{"formula": "Si(100)-(2×1), with one H on each dimer atom, then modified (H replaced by Br: 3.4 per nm²)", "case": "recoil ejection of SiBr from the surface, kick along the outward normal to the group SiBr as a whole, which has 3 Si-Si bonds to the surface and whose Si lies 2.07 Å below the highest atom, 1.18 nm² cell at 0 K", "xc": "HSE06 on r2SCAN geometries", "remark": "the same calculation in r2SCAN missed its lab check on differences between elements' cohesive energies", "frozen-atom removal energy (to take neutral SiBr far away with every atom frozen) [eV]": 6.47}